| Compound | Symmetry | Functional | Remark | Bulk elastic modulus [GPa] | experiment |
|---|---|---|---|---|---|
| cubic triiron silicide | Pm-3m | DFT-PBEsol | doubtful | 225 | - |
| tetragonal TiPbO2Te | P4/mmm | SevenNet-0 (machine-learned potential) | - | 88 | - |
| LiNbO3-type manganese metastannate | - | rigid-ion Morse (force field) | not the ground state | 166 | MnSnO3 (perovskite, Pnma): bulk modulus = 196 GPa (powder, isothermal, high-pressure phase, extrapolated to zero pressure, K' assumed 4, diamond anvil cell XRD) |
| rock-salt BaS | Fm-3m | DFT-PBEsol | - | 47 | bulk modulus = 55.1 GPa (powder, isothermal, pressure derivative assumed 5.5, static compression) |